Calculated properties

Calculations on perovskite SrTiO3 with 2 Na for Sr and 1 O vacancy in 4 formula units (lowest arrangement found, stress-free, space group Cm, pseudocubic axes a ≤ b ≤ c) with LDA (remark: the same calculation in PBEsol on the r2SCAN+rVV10 structure missed its lab check) yield an optical dielectric constant along the a axis of 5.45, a high-frequency relative permittivity ε_∞ in the b direction of 5.07 and an ε^∞_cc of 4.80.
With PBEsol, we obtain for perovskite BaZrO3 ((001) film at +1% biaxial strain, space group Fmmm, pseudocubic axes a ≤ b) (remark: the same calculation in PBEsol on the r2SCAN+rVV10 structure missed its lab check; its symmetry isn't settled) an optical dielectric constant along the a axis of 4.97, a high-frequency relative permittivity ε_∞ in the b direction of 4.92 and an ε^∞_cc of 4.94.
With PBEsol on r2SCAN+rVV10 geometries, we obtain for rutile TiO₂ with 2 Ti replaced by Sc and 1 oxygen vacancy in a supercell of 8 formula units (film orientation: (001), biaxial strain: -2%, configuration: lowest-energy found, space group: Imm2, axes: ideal rutile (a ≤ b)) (remark: this method missed its lab check) an optical dielectric constant along the a axis of 5.87, a high-frequency relative permittivity ε_∞ in the b direction of 5.87 and an ε^∞_cc of 6.45.
With LDA, we obtain for (Sr, F) co-doped rutile TiO₂ with 1 Sr replacing Ti and 2 F replacing O in 8 formula units (most stable arrangement identified, unstressed, Imm2 (No. 44), ideal rutile frame with a ≤ b) (remark: the same calculation in PBEsol on the r2SCAN+rVV10 structure missed its lab check) an optical dielectric constant along the a axis of 5.40, a high-frequency relative permittivity ε_∞ in the b direction of 5.40 and an ε^∞_cc of 5.75.
Calculations on rutile-structured TiO₂ (C2/m phase, (111) film at 50% of the coherency strain on IrO₂, ideal rutile frame with a ≤ b) with LDA (remark: the same calculation in PBEsol on the r2SCAN+rVV10 structure missed its lab check; its symmetry isn't settled) yield an optical dielectric constant along the a axis of 7.44, a high-frequency relative permittivity ε_∞ in the b direction of 7.44 and an ε^∞_cc of 8.80.
Calculations on silicon-alloyed rutile TiO₂ containing 1 Si in place of Ti per 8 formula units ((110) epi film, biaxial strain -2%, SG C2/m, ideal rutile axes a ≤ b) with LDA (remark: the same calculation in PBEsol on the r2SCAN+rVV10 structure missed its lab check; for one orientation of the dopants) yield an optical dielectric constant along the a axis of 6.48, a high-frequency relative permittivity ε_∞ in the b direction of 6.48 and an ε^∞_cc of 7.76.
Calculations on perovskite SrTiO₃:La,Al (1 La_Sr + 1 Al_Ti per 4 f.u.) (lowest arrangement found, (001) film clamped to the lattice of SrVO3, space group P2, pseudocubic axes a ≤ b) with PBEsol (remark: the same calculation in PBEsol on the r2SCAN+rVV10 structure missed its lab check; for one orientation of the dopants) yield an optical dielectric constant along the a axis of 5.65, a high-frequency relative permittivity ε_∞ in the b direction of 5.78 and an ε^∞_cc of 5.69.
With PBEsol, we obtain for rutile TiO2 with 4 Ga for Ti and 4 Ta for Ti in 8 formula units (lowest arrangement found, stress-free, space group P-421m, the ideal rutile cell's axes a ≤ b) (remark: the same calculation in PBEsol on the r2SCAN+rVV10 structure missed its lab check) an optical dielectric constant along the a axis of 5.11, a high-frequency relative permittivity ε_∞ in the b direction of 5.11 and an ε^∞_cc of 5.46.
Calculations on perovskite SrTiO3 with 1 Zr for Ti in 4 formula units ((001) film clamped to the lattice of SrRuO3, space group P1, pseudocubic axes a ≤ b) with LDA (remark: the same calculation in PBEsol on the r2SCAN+rVV10 structure missed its lab check; functionals give different space groups; for one orientation of the dopants) yield an optical dielectric constant along the a axis of 5.77, a high-frequency relative permittivity ε_∞ in the b direction of 5.77 and an ε^∞_cc of 5.58.
With PBEsol on r2SCAN+rVV10 geometries, we obtain for rutile TiO₂ with 2 Ti replaced by Y and 1 oxygen vacancy in a supercell of 12 formula units (lowest in energy of the arrangements tried, relaxed to σ_ij = 0, P1 space group, indexed on the ideal rutile cell with a ≤ b) (remark: this method missed its lab check; the rutile cell can't hold a distortion that may lower it) an optical dielectric constant along the a axis of 5.80, a high-frequency relative permittivity ε_∞ in the b direction of 5.83 and an ε^∞_cc of 6.45.
With LDA, we obtain for rutile-type TiO₂ with 1 Al and 1 Ta substituted on the Ti sublattice per 8-formula-unit cell (coherent (110) epitaxy on IrO₂, most stable of the configurations tested, Cm, axes in the ideal rutile setting with a ≤ b) (remark: the same calculation in PBEsol on the r2SCAN+rVV10 structure missed its lab check; for one orientation of the dopants) an optical dielectric constant along the a axis of 6.68, a high-frequency relative permittivity ε_∞ in the b direction of 6.68 and an ε^∞_cc of 7.20.
Calculations on perovskite SrTiO₃ with 1 Al substituting for Ti and 1 H interstitial per 8 formula units (lowest-energy config. found, stress = 0, SG P1, pseudocubic a ≤ b ≤ c) with PBEsol (remark: the same calculation in PBEsol on the r2SCAN+rVV10 structure missed its lab check) yield an optical dielectric constant along the a axis of 5.77, a high-frequency relative permittivity ε_∞ in the b direction of 5.62 and an ε^∞_cc of 5.87.